Sn2Cd3Se3Te2 (space group R-3m)
functional: DFT-r2SCAN
ρ_calc: 6.622 g/cm3
mean distance to the closest neighbouring atom: 2.970 Å
unit-cell parameter a: 4.249 Å
c: 51.33 Å
⟨d⟩ from the Cd site to its 6 NNs: 2.983 Å

Ti2WCr2Mo (space group C2/m)
functional: DFT-r2SCAN
ρ_calc: 8.786 g/cm3
mean distance to the closest neighbouring atom: 2.631 Å
unit-cell parameter a: 8.741 Å
unit cell dimension b: 4.925 Å
c: 5.201 Å
∠(a, c) of the conventional cell: 125.9 degrees

PtSi (space group P6_3/mmc)
functional: DFT-r2SCAN
ρ_calc: 11.70 g/cm3
mean distance to the closest neighbouring atom: 2.521 Å
unit-cell parameter a: 3.717 Å
c: 5.294 Å
⟨d⟩ from the Si site to its 6 NNs: 2.521 Å
experiment: PtSi (MnP type, Pnma): density = 12.4 g/cm³

CoNi4Ag3 (space group P4mm)
functional: DFT-PBEsol
ρ_calc: 10.03 g/cm3
mean distance to the closest neighbouring atom: 2.488 Å
unit-cell parameter a: 3.749 Å
c: 7.271 Å
⟨d⟩ from the Ag site to its 12 NNs: 2.711 Å

In2CO (space group R-3m)
functional: DFT-r2SCAN
ρ_calc: 7.209 g/cm3
mean distance to the closest neighbouring atom: 2.241 Å
unit-cell parameter a: 3.477 Å
c: 34.01 Å
average first-shell bond length around the In site: 2.313 Å

Mg2LaZnSb3 (space group P6_3/mmc)
functional: DFT-HSE06
ρ_calc: 4.862 g/cm3
mean distance to the closest neighbouring atom: 2.842 Å
unit-cell parameter a: 4.576 Å
c: 23.29 Å
average first-shell bond length around the Sb site: 2.793 Å

SrIn2 (space group P6/mmm)
functional: DFT-PBEsol
ρ_calc: 6.093 g/cm3
mean distance to the closest neighbouring atom: 3.105 Å
unit-cell parameter a: 5.027 Å
c: 3.951 Å
⟨d⟩ from the In site to its 3 NNs: 2.902 Å

MnFe3Te4 (space group P-42m)
functional: DFT-PBEsol
ρ_calc: 6.706 g/cm3
mean distance to the closest neighbouring atom: 2.527 Å
unit-cell parameter a: 5.685 Å
c: 5.616 Å
⟨d⟩ from the Te site to its 4 NNs: 2.541 Å

BaMo2O5 (space group C2/m)
functional: DFT-r2SCAN
ρ_calc: 6.686 g/cm3
mean distance to the closest neighbouring atom: 2.053 Å
unit-cell parameter a: 16.96 Å
unit cell dimension b: 4.042 Å
c: 9.074 Å
∠(a, c) of the conventional cell: 101.4 degrees

MnRhNiZn (space group Pmmm)
functional: DFT-PBEsol
ρ_calc: 9.369 g/cm3
mean distance to the closest neighbouring atom: 2.530 Å
unit-cell parameter a: 3.055 Å
unit cell dimension b: 4.033 Å
c: 4.055 Å
⟨d⟩ from the Zn site to its 12 NNs: 2.643 Å

Pt (space group Fm-3m), -1.2% uniaxial strain along [001]
functional: DFT-r2SCAN
ρ_calc: 21.15 g/cm3
mean distance to the closest neighbouring atom: 2.780 Å
shortest Pt nearest-neighbour distance: 2.780 Å
longest center-to-vertex distance in the Pt coordination polyhedron: 2.804 Å
average Poisson strain: 0.535 %
experiment: unstrained Pt (cubic, Fm-3m): density = 21.5 g/cm³ (298 K)

SiTe3 (space group P4/mmm)
functional: DFT-r2SCAN
ρ_calc: 5.865 g/cm3
mean distance to the closest neighbouring atom: 3.073 Å
unit-cell parameter a: 4.346 Å
c: 6.158 Å
⟨d⟩ from the Si site to its 6 NNs: 3.075 Å